Calculated properties

compound & symmetry & system & theory & remark & result \\
\hline
V3SiC & Pnma & (102) surface, ending in Si over V & r2SCAN & - & mean in-plane tensile surface stress 2.3 N/m \\
half-Heusler TbNiSb & F-43m & (110) surface, ending in TbNiSb over TbNiSb, from the bulk band edges & r2SCAN & 4f levels left out & electron affinity 3.29 eV \\
huntite CaMg$_{3}$C$_{4}$O$_{12}$(11$\bar{2}$3) & - & top layer O, then 2 O, O and Ca, from the bulk band edges & r2SCAN & - & electron affinity 1.26 eV \\
HgCuSCl & Pmma & vacant Cl site (VCl), 2e site (0.25, 0, 0.06) & r2SCAN+rVV10 with HSE06 band edges & - & (-/+) transition level above the valence band 0.99 eV; (-/+) transition level below the conduction band 1.06 eV \\